Simulation summary

Formula & Symmetry & System & Method & Remark & Mean electron mass [electron masses] \\
\hline
Ta$_{2}$InLuO$_{8}$ & #3 & -1.5% (001) biaxial strain & DFT (r2SCAN) & - & 1.99 \\
BaSnF6 & R-3 & - & DFT (PBEsol) & - & 0.79 \\
ScLi$_{2}$SbS$_{4}$ & #12 & - & DFT (PBEsol) & - & 0.83 \\
Mo$_{2}$W$_{2}$S$_{7}$Se & #156 & -2% (0001) biaxial strain & GFN1-xTB (tight binding) & doubtful: it relaxed to a cell whose proportions differ from the given one's by over 8% & 1.00 \\